{"compound": "Hf₄Zn₂Cd₅", "space_group": "P2/m, No. 10", "system": "constrained to the Hf₄Zn₂In₅ lattice", "method": "HSE", "DOS within ~0.4 eV of EF [states/eV per atom]": 0.637}
{"compound": "HT-TiPtGe", "space_group": "Pnma, No. 62", "system": "(001)-plane biaxial strain: -2.25%", "method": "GGA-PBEsol", "remark": "doubtful: the average over energy may be far from the value at the Fermi level itself, and can even change the other way", "DOS within ~0.4 eV of EF [states/eV per atom]": 0.444}
{"compound": "Ni₂AuCuSn₄", "space_group": "P312, No. 149", "method": "r²SCAN+rVV10", "DOS within ~0.4 eV of EF [states/eV per atom]": 0.401, "E − E(P3̄m1 ordering) [meV per atom]": 10.15}
{"compound": "TiMo₃S₂Te₆", "space_group": "P3m1, No. 156", "method": "rev-vdW-DF2", "DOS within ~0.4 eV of EF [states/eV per atom]": 0.364}